Simulation summary

alpha-Ge, Y at a substitutional site (Y(Ge)), q = +1, with off-site relaxation of the yttrium atom
functional: r2SCAN + T-matrix
remark: not checked against measurements; rough, as an atom is too loosely held to be harmonic; sensitive to a small gap between the defect's levels
lowest resonant phonon-scattering frequency, sharp or broad, from the scattering phase shifts: 0.90 THz

amorphous In-Ga-Zn oxide (In:Ga:Zn = 4:1:1), In atom (bonded to 6 O; 3.91 Å from the defect) at an O vacancy holding one H (charge -1; as H on metal; the missing O was bonded to 2 In, 1 Ga and 1 Zn; nearest metals In at 1.7 Å, Ga at 1.8 Å, Zn at 2.3 Å, In at 2.5 Å and Zn at 3.8 Å)
functional: DFT (r2SCAN)
remark: such values missed their lab check, which had only other elements; a learned potential made the glass; metals trap two of the electrons, and in HSE06 such forms are almost never as stable as charge +1
¹¹⁵In quadrupolar coupling constant C_Q: -92 MHz
EFG asymmetry parameter η: 0.82

Ga2O3 (space group R-3c, #167), α-Al2O3 structure type, tensile axis ∥ [10-10], other σij = 0
functional: DFT (r2SCAN)
lowest normal-mode frequency of a small supercell at tensile strain ε = 8.8% (centre-of-mass translations omitted, negative for an unstable mode): 3.05 THz

Si-N bond breaking by aqueous N(CH3)4⁺/OH⁻ etchant in the Si nitride model cluster Si(NH2)(OH)2-NH2, 3 more waters included explicitly, 1 mol dm⁻³ etchant with its components already associated, proceeds associatively
functional: LC-ωPBE-D3(BJ)/SMD//B3LYP-D4
remark: this method missed its lab check
Gibbs free energy of association of the separated reactants into the reactant complex at 25 °C: -4.3 kJ mol⁻¹
G(TS1) − G(separated reactants) for Si–O bond formation with H transfer at 25 °C: 54.3 kJ mol⁻¹
ΔG for forming the first intermediate, an adduct, from the separate reactants at 25 °C: 23.9 kJ mol⁻¹
ΔG‡(TS2, H transfer) measured from the separated reactants at 25 °C: 38.7 kJ mol⁻¹
G_rel of intermediate 2 (adduct, 25 °C, reference: reactants at infinite separation): 6.4 kJ mol⁻¹
Gibbs free energy of the third intermediate (adduct) relative to the separated reactants at 25 °C: 7.9 kJ mol⁻¹

amorphous In-Ga oxide (In:Ga = 1:2), O atom (neighbours Ga at 1.82 Å (which has 4 O), Ga at 1.87 Å (4 O), In at 2.15 Å (5 O); 2.58 Å from the defect) at an O vacancy holding one H (charge +1; as H on metal; the missing O was bonded to 2 In and 2 Ga; nearest metals Ga at 1.9 Å, In at 2.1 Å, In at 2.3 Å, Ga at 2.5 Å and Ga at 3.7 Å)
functional: HSE06 on r2SCAN geometries
remark: such values missed their lab check; a learned potential made the glass; the structure isn't a minimum in HSE06
NQCC C_Q for ¹⁷O: 5.89 MHz
EFG asymmetry parameter η: 0.33

BN (space group F-43m), Mg on B's site next to a vacancy of N, charge +2, atom: N with 3 B at 1.50 to 1.52 Å and 1 Mg at 1.90 Å, 1.9 Å from the defect
functional: DFT (r2SCAN)
ground-state q_Bader(N): -2.21 e
Δq_Bader(N) relative to the pristine bulk: -0.02 e

alpha-Al2O3 (space group R-3c, #167), interstitial Rh (Rh(i)), charge +2, spin 1/2, about Ci symmetry, nucleus: Al with 6 O at 1.81 to 2.08 Å, 2.86 Å from the atom with the most spin, mean of 2 alike
functional: r2SCAN on HSE06 geometries
remark: the isotropic part lacks core polarization
isotropic ²⁷Al HFCC: -1.63 MHz
axial part b of the aluminum-27 hyperfine interaction (A∥ = A_iso + 2b): 0.63 MHz

cubic Y2O3 (space group Ia-3, #206), vanadium-for-Y substitution, 6-fold O-coordinated Y site, mean distance 2.28 Å, total magnetic moment 1 μB for q = +1 and 2 μB for q = 0
functional: hybrid DFT (HSE06)
remark: a real capture probably passes through an excited state; such barriers missed their lab check, and real ones can be far lower
classical thermal barrier for electron capture from the 1D configuration-coordinate model, starting charge state +1: 0.70 eV
Marcus activation energy for electron capture by the defect in charge state +1: 0.73 eV

baddeleyite-type HfO2, Ti-for-Hf substitution paired with a Ca-for-Hf substitution (Ti(Hf)–Ca(Hf)), charge -1, spin 1/2, about C1 symmetry, nucleus: Ca with 7 O at 2.19 to 2.53 Å, part of the defect, 4.51 Å from the atom with the most spin
functional: PBEsol on HSE06 geometries
remark: this charge is never the stable one; the isotropic part lacks core polarization
A_iso(⁴³Ca): -3.48 MHz
anisotropic ⁴³Ca hyperfine constant b (A∥ = a + 2b): -0.94 MHz

fluorinated rutile SnO2(110), with 9.3 F per nm², ligand transfer F* + Hhfac → hfac* + HF, which hands hfac to a top Sn atom (originally bonded to 5 O and 1 F), 1.29 nm² cell
functional: r2SCAN+rVV10
remark: this method missed its lab check on barriers; a lower path may exist; its electronic state is in doubt; sensitive to the slab's thickness
effective barrier including desorption, defined as the largest rise from any state to a later state: 1.14 eV

a 2-atom Al cluster on α-cristobalite SiO2(101) with 2.4 OSiMe3 and 2.4 OH per nm², lowest form found, unreacted with the surface
functional: DFT (PBEsol)
remark: the same calculation in r2SCAN+rVV10 missed its lab check; may include a change of the surface itself; an atom lies within the surface; includes the cost of raising sunken adatoms to the surface
Eb/n relative to isolated adatoms (positive = attractive): 0.39 eV
detachment energy of one atom to an isolated adatom: 0.77 eV

gaseous Ti(SiH3)(NMe2)3⁻, doublet, anion of: tris(dimethylamido)(silyl)titanium
functional: ωB97X-D3(BJ)
Ti Hirshfeld charge: 0.34 e
summed Hirshfeld charge of the atoms in the silyl ligand: -0.41 e
minimum q_Hirshfeld among the NMe₂ ligands: -0.32 e
max q_Hirshfeld(NMe2 ligand): -0.29 e
Hirshfeld spin on Ti: 0.89
Hirshfeld spin population on the SiH₃ ligand: 0.03

elementary step MoP(PF3)4* → MoP(PF3)3* + PF3* on the Mo/N termination of β-Mo2N(001)
functional: r2SCAN+rVV10//rev-vdW-DF2
remark: the same calculation in rev-vdW-DF2 missed its lab check; a pose with a barely broken bond is lower; the barrier may be too low, as DFT didn't follow the whole path; an earlier saddle may be higher
activation energy from the adsorbed reactant: 0.25 eV

freestanding ZrO2 membrane with (011) faces and 8 cation layers, derived from the polar oIII polymorph (Pca2_1), substitutional N (positive side) and F (negative side) on O sites, 1 of each per 38 Å², polar c-axis
functional: r2SCAN+rVV10
remark: not checked against measurements; the bare film is only metastable
energy change from the bare film (per pair of charges put on the faces, taking up HF and NH3 and giving off H2O, negative if favorable): 0.002 eV
ΔIP vs. bare film (bulk VBM reference, mean of both surfaces): 0.21 eV

clean Ge(111)-(2×2) adatom reconstruction, neutral N atom on Ge's site, 1.66 nm² surface cell
functional: r2SCAN+rVV10
remark: includes a rearrangement of the surface
mean length of the N atom's bonds to the host (in an adatom's place): 1.92 Å
mean length of the N atom's bonds to the host (in the top atomic layer (a site that bears an adatom)): 1.94 Å
average nitrogen–host bond length (nitrogen in the second atomic layer): 2.04 Å

Cl at the symmetric Σ5 (310)[001] tilt GB in W (bcc), replacing W, 6.3 solute atoms per nm²
functional: LAK + Landauer transport
remark: the same calculation in r2SCAN missed its lab check on pure metals' clean boundaries; the solute changed the boundary's structure; may not be converged
excess specific resistance relative to the clean boundary: 1.48 fΩ m²
AR: 2.77 fΩ m²
average probability of electron reflection: 67.9 %
area-normalised Landauer conductance, G/A: 0.2454 ×10¹⁵ S/m²

gaseous Ti(MeCp)H3⁺, doublet, rearranged, cation of: trihydrido(methylcyclopentadienyl)titanium
functional: ωB97X-D3(BJ)
ZPE correction: 3.677 eV

the reaction Mo(CH2CHCHCH2)3* + O* → Mo(CH2CHCHCH2)2(CH2CHCCH2)* + OH* on Mo(110)
functional: optB88-vdW//rev-vdW-DF2
remark: the same calculation in rev-vdW-DF2 missed its lab check; the barrier may be far too high, as the path may not begin at the reactant's lowest pose
activation energy relative to the separately adsorbed reactants: 2.43 eV

amorphous InGaZnO_x (In/Ga/Zn molar ratio 2/3/1), H on metal at interstitial H (charge -1)
functional: LAK on r2SCAN geometries
remark: such values missed their lab check, which had only other elements; a learned potential made the glass; some sites aren't minima in HSE06; some sites include a lasting rearrangement of the glass; most sites probably have a lower form
magnitude of the ²H quadrupole coupling constant C_Q (e²qQ/h), mean of 6 sites bonded to 2 In: 0.058 MHz
²H quadrupole coupling constant magnitude C_Q averaged over the 9 sites where the ²H bonds to 1 In and 1 Ga: 0.064 MHz

otherwise clean Si0.75Ge0.25(001)-2×1, band of the bend of SiH bonded to three Si (mixed with the bend of SiH bonded to Ge and two Si; 2 modes per cell) at the reacting site before the step H* + H* → H2(g) (at the two atoms of one dimer (Si-H and Si-H)), cell area 2.4 nm²
functional: DFT (PBEsol)
intensity-weighted mean harmonic frequency: 590 cm⁻¹

RuSi (space group Pm-3m, #221), Pd-for-Ru substitution (Pd(Ru))
functional: DFT (r2SCAN)
Bader charge on Pd: -0.60 e
μ(Pd): 0 Bohr magnetons
trace of the relaxation volume tensor: 3.8 Å³
nearest Pd–Si separation: 2.59 Å
nearest Pd–Ru separation: 2.88 Å

clean hexagonal La2O3(0001) slab, ordered monolayer of the sulfonic acid C12H26O3S (R-SO3H → RSO3* + H*, R = dodecyl, H* on a surface anion), 2-molecule cell, 4.99 molecules/nm²
functional: r2SCAN+rVV10 on rev-vdW-DF2 geometries
remark: not checked against measurements; includes a rearrangement of the surface
per-molecule reaction energy ΔEr (from the uncoated surface and gaseous reactant, ΔEr < 0 favorable): -3.07 eV

gaseous ZnCl(OH), name: chloro(hydroxo)zinc
functional: r2SCAN-D4//ωB97X-D3(BJ)
remark: not checked against measurements; this method's vertical and adiabatic electronic energies are in an impossible order, so at least one is poor
vertical ionization potential: 10.66 eV
adiabatic ionization energy: 10.78 eV

zinc-blende AlAs (space group F-43m, #216), interstitial F (F(i)), -1 charge state, excluding phonon scattering by free carriers
functional: PBEsol (partly with r2SCAN force constants) + T-matrix and Boltzmann transport
remark: the same calculation in r2SCAN missed its lab check on dopants that give free carriers; the defect's scattering is probably a little low
defect concentration giving ΔκL/κL,0 = −10% at 300 K: 6.8e+18 cm^-3
defect concentration giving ΔκL/κL,0 = −50% at 300 K: 9.5e+19 cm^-3

clean Re(0001), ordered monolayer of the thiol C4H10S (R-SH → RS* + ½ H2, R = butyl), 1-molecule cell, 3.81 molecules/nm²
functional: r2SCAN+rVV10 on rev-vdW-DF2 geometries
remark: this kind of calculation missed its lab check; such changes were mostly too negative
WF shift vs. uncoated substrate: -2.21 eV

hydroxylated anatase TiO2(001), with 4.7 terminal OH per nm², Ti atom (in C11H19O2Ti; bonded to 2 O and 5 C, and to O of the surface) of the adsorbed product of the step O-Ti(C5Me5)(OMe)2* + H2O → O-Ti(C5Me5)(OH)(OMe)* + MeOH (earlier: Ti(C5Me5)(OMe)3 binds at O-H and loses OMe as MeOH), coverage 0.78 per nm²
functional: r2SCAN on r2SCAN+rVV10 geometries
remark: the real surface's full reconstruction is left out; the product may have lower forms
ground-state partial charge on Ti from Bader analysis: 2.09 e
Bader charge on core-ionised Ti, counting the hole's positive charge: 1.83 e
change in adsorbate Bader electron population from the ground state to the core-hole state (overestimates electron transfer): 0.33

3rd TS of Ga-P scission in GaP wet etching (etchant H3PO4, water solvent, cluster model Ga(OH)2(H2O)-PH2), 4 further explicit waters, etchant at 1 mol/L, a path on which the metal first binds the new group; at this point: Ga-P breaks
functional: ωB97M-V/SMD//B3LYP-D4
Ga–P(leaving group) Wiberg bond index: 0.23
IAO partial charge of the central Ga: 1.30 e
q_IAO(leaving P): 0.13 e

3C-SiC (space group F-43m, #216), B-for-Si substitution paired with a B-for-C substitution (B(Si)–B(C)), 3C polytype, charge +1, spin 1/2, about Cs symmetry, nucleus: C with 4 Si at 1.87 to 1.89 Å, 3.1 Å from the atom with the most spin, mean of 2 alike
functional: PBEsol on HSE06 geometries
remark: probably depends on the cell's size
A_iso(¹³C): 1.17 MHz
anisotropic ¹³C HFC A_aniso (A∥ = A_iso + 2A_aniso): 2.26 MHz
Voronoi atomic spin population ρ: 0.020 electrons

Pt2Al3 (space group P-3m1, #164), freestanding 3.11-nm-thick (0001)-oriented thin film, 30-atomic-layer slab, both surfaces Al-terminated, unrelaxed spacing of 0.97 Å to the subsurface Pt layer, T = 300 K, transport along [11-20]
functional: PBEsol + non-self-consistent spin-orbit coupling on rescaled r2SCAN geometries
remark: not checked against measurements
conductance per unit width in the ballistic limit: 19.0 G₀/nm
conductance per unit cross-section in the ballistic limit: 0.474 ×10¹⁵ S/m²
area-normalized ballistic conductance relative to bulk: 0.992
fraction of bulk conductivity at the same constant scattering time: 0.928

the aqueous cleavage of the Si-O bond of Si(OH)2F-OSi(OH)3 (a cluster model of SiO2) by H3PO4, 4 further explicit waters, etchant at 1 mol/L, associative path
functional: LC-ωPBE-D3(BJ)/SMD//B3LYP-D4
remark: this method missed its lab check; the change with temperature is unreliable
base-10 logarithm of the per-bond Eyring rate in s⁻¹ at 80 °C and an etchant concentration of 1 mol L⁻¹: 2.1
base-10 logarithm of the per-bond Eyring rate in s⁻¹ at 160 °C and an etchant concentration of 1 mol L⁻¹: 1.7

Rh(acac)(CO)2* → Rh(CO)2* + acac* on Rh(211) with 11.2 B per nm² preadsorbed, 1.78 nm² cell, acac: acetylacetonate
functional: harmonic transition-state theory on optB88-vdW//rev-vdW-DF2
remark: the same calculation in rev-vdW-DF2 missed its lab check on clean surfaces' barriers; no saddle, and the path may rise further; may be too fast, as any rise to the separated fragments isn't counted
reactive sticking coefficient at 300 °C (log10): 0.0

gas-phase dissociative electron attachment e⁻ + ZnCl2(OMe2) → ZnCl(OMe2)⁻ (as loosely held pieces) + Cl
functional: CCSD(T)//ωB97X-D3(BJ)
remark: not checked against measurements
0 K thermochemical limit for the reaction: 2.86 eV